Calculated properties

Q: What does ωB97M-V/C-PCM//B3LYP-D4 give for aqueous Si–N hydrolysis assisted by H3PO4 at the Si(OH)-NH corner site of a Si4(NH)6 cage cluster model of silicon nitride with the remaining corners capped by H (3 additional explicit water molecules, 1 M etchant, associative mechanism) (remark: this method missed its lab check; the change with temperature is unreliable; ωB97M-V's Si-N barriers are far below those from measured etch rates)?
A: The log10 of the Eyring rate per bond in s⁻¹ (80 °C, 1 mol/L of etchant) is 5.0 and the log10 of the Eyring rate per bond in s⁻¹ (160 °C, 1 mol/L of etchant) is 6.4.

Q: What does r2SCAN+rVV10//rev-vdW-DF2 give for RhCl(PF3)2(ads) → Rh(PF3)2(ads) + Cl(ads) on the Rh(111) surface (remark: the same calculation in rev-vdW-DF2 missed its lab check; it probably has a faster way to split; the slab's lower magnetic state isn't used)?
A: The activation barrier from the adsorbed reactant is 0.20 eV and the energy of the transition state relative to the gas-phase reactant is -3.66 eV.

Task: estimate the r2SCAN+rVV10 result for an inhibitor layer of (3-aminopropyl)triethoxysilane (bound by APTES → SiC7H18NO2* + C2H5O*) on clean W(110) (grafting density 0.7 molecules/nm², 1.48 nm² simulation cell).
Answer: work function 3.07 eV

Q: What does DD-PBE0 on HSE06 geometries give for a silver-for-silicon substitution in low quartz (SiO2) (charge 0, spin 1/2, about C2 symmetry, nucleus: Ag with 4 O at 1.89 to 2.05 Å, part of the defect, 2.05 Å from the atom with the most spin) (remark: HSE06, which gave the structure, may spread the hole too far)?
A: The net spin on the atom (in its Voronoi cell) is -0.073 electrons.

Task: estimate the scalar-relativistic MP2 result for the Be + Ir system (two neutral atoms in free space) (lowest-energy state found, with respect to the isolated atoms) (remark: not checked against measurements; lacks spin-orbit coupling, which matters here; less sure, as one determinant describes the pair poorly).
Answer: interaction energy (1.6 Å apart) -1.978 eV

Q: What does hybrid DFT (HSE06) give for wurtzite Al0.75Sc0.25N with substitutional Ti (8.33% of cations) and substitutional C (8.33% of anions) (zero external stress, random alloy modelled by one Al32Sc12Ti4C4N44 SQS) (remark: the same calculation in r2SCAN+rVV10 missed its lab check)?
A: The optical permittivity perpendicular to c is 5.09 and the optical permittivity along c is 5.47.

Q: What does rev-vdW-DF2 give for CH2NH2/RhSi(011) (MnP-type, Si-terminated, axes b < a < c)?
A: The shortest bond from adsorbate C to surface Si is 1.93 Å, the shortest bond from adsorbate N to surface Rh is 2.29 Å, the C-H bond length within the adsorbate is 1.10 Å, the C-N bond length within the adsorbate is 1.49 Å and the N-H bond length within the adsorbate is 1.02 Å.

Q: What does ωB97M-V/SMD//B3LYP-D4 give for the aqueous cleavage of the Sc-N bond of Sc(OH)2(H2O)-NHSc(OH)2(H2O) (a cluster model of ScN) by H2O2 (keeping its O-O bond) (3 further explicit waters, etchant at 1 mol/L, a path on which the metal first binds the new group) (remark: this method missed its lab check; includes the metal's uptake of water; the metal may hold too few waters; forms with a further bridge, which can be much lower, were left out)?
A: The electronic energy of the product complex relative to the separated reactants is -185.9 kJ/mol.